Calculated properties

DFT (LDA) run on ordered GaSe0.75S0.25 (Cm), ordered Cm structure with 44% unlike-atom pairs (remark: doubtful: it includes the strain energy of another functional's geometry) finished: energy per atom referenced to the Cm-ordered phase with 39% unlike pairs = -2.286 meV atom⁻¹
hybrid DFT (HSE06) run on Sr2Mg2ZnHg3Si4 (Pm) (remark: doubtful: it includes the strain energy of another functional's geometry) finished: energy per atom referenced to the Cm-ordered phase with 39% unlike pairs = 0.530 meV atom⁻¹